According to r2SCAN+rVV10, UH4C8O6 in P-1, #2 has an effective density of states for holes at T = 300 K of 2.1e+20 cm^-3 and an energy offset between the first and second valence bands of 0.33 eV. According to r2SCAN+rVV10, C18H24CuN6O6 in P-1, #2 has an effective density of states for holes at T = 300 K of 6.6e+20 cm^-3, a VB1–VB2 splitting in the spin channel of the VBM of 0.37 eV and a splitting between the highest spin-up and highest spin-down valence states of 0.36 eV. At the r²SCAN level, Eu2GeMoO8 in I-4, #82 shows an effective density of states for holes at T = 300 K of 5.1e+20 cm^-3, a VB1–VB2 splitting in the spin channel of the VBM of 0.00 eV and a splitting between the highest spin-up and highest spin-down valence states of 0.28 eV. According to r2SCAN+rVV10, CrRbGeSe3 in P2_1/m, #11 has an effective density of states for holes at T = 300 K of 4.4e+19 cm^-3, a VB1–VB2 splitting in the spin channel of the VBM of 0.58 eV and a splitting between the highest spin-up and highest spin-down valence states of 0.14 eV. According to r2SCAN+U, MnLi2Cl6 in P2_1/c, #14 has an effective density of states for holes at T = 300 K of 1e+21 cm^-3, a VB1–VB2 splitting in the spin channel of the VBM of 0.00 eV and a splitting between the highest spin-up and highest spin-down valence states of 0.01 eV. At the r2SCAN+rVV10 level, Rb3PaV2Te6 in C2/m shows an effective density of states for holes at T = 300 K of 8.8e+20 cm^-3, a VB1–VB2 splitting in the spin channel of the VBM of 0.00 eV and a splitting between the highest spin-up and highest spin-down valence states of 0.55 eV. At the r2SCAN+U level, MoIn2RbF8 in C2/m, #12 shows an effective density of states for holes at T = 300 K of 3.6e+19 cm^-3, a VB1–VB2 splitting in the spin channel of the VBM of 0.44 eV and a splitting between the highest spin-up and highest spin-down valence states of 0.52 eV. According to r2SCAN+U, Fe3O4 in Imma, #74 has an effective density of states for holes at T = 300 K of 1e+20 cm^-3, a VB1–VB2 splitting in the spin channel of the VBM of 0.00 eV and a splitting between the highest spin-up and highest spin-down valence states of 0.94 eV. At the r²SCAN level, OsYBaO6 in P312, #149 shows an effective density of states for holes at T = 300 K of 6.4e+20 cm^-3, a VB1–VB2 splitting in the spin channel of the VBM of 1.68 eV and a splitting between the highest spin-up and highest spin-down valence states of 1.42 eV. At the r2SCAN+U level, Mo2CrRbO8 in P-3, #147 shows an effective density of states for holes at T = 300 K of 4.7e+20 cm^-3, a VB1–VB2 splitting in the spin channel of the VBM of 0.04 eV and a splitting between the highest spin-up and highest spin-down valence states of 1.06 eV. At the r²SCAN level, Na3MnOS3 in Cmc21 shows an effective density of states for holes at T = 300 K of 1.9e+20 cm^-3, a VB1–VB2 splitting in the spin channel of the VBM of 0.00 eV and a splitting between the highest spin-up and highest spin-down valence states of 0.28 eV. At the r²SCAN level, Na2PuS3 in C2/m shows an effective density of states for holes at T = 300 K of 4.2e+19 cm^-3, a VB1–VB2 splitting in the spin channel of the VBM of 0.08 eV and a splitting between the highest spin-up and highest spin-down valence states of 0.85 eV. According to r2SCAN+U+rVV10, MnYCsBr6 in P312, #149 has an effective density of states for holes at T = 300 K of 4.2e+20 cm^-3, a VB1–VB2 splitting in the spin channel of the VBM of 0.00 eV and a splitting between the highest spin-up and highest spin-down valence states of 0.62 eV. At the r2SCAN+U level, BaVB2O6 in R-3, #148 shows an effective density of states for holes at T = 300 K of 4.4e+20 cm^-3, a VB1–VB2 splitting in the spin channel of the VBM of 1.34 eV and a splitting between the highest spin-up and highest spin-down valence states of 0.86 eV. At the r²SCAN level, Pu3UK4O12 in Immm, #71 shows an effective density of states for holes at T = 300 K of 1.6e+20 cm^-3, a VB1–VB2 splitting in the spin channel of the VBM of 0.10 eV and a splitting between the highest spin-up and highest spin-down valence states of 1.35 eV. At the r2SCAN+U level, TiUF6 in Immm, #71 shows an effective density of states for holes at T = 300 K of 1.2e+21 cm^-3 and a VB1–VB2 splitting in the spin channel of the VBM of 0.00 eV.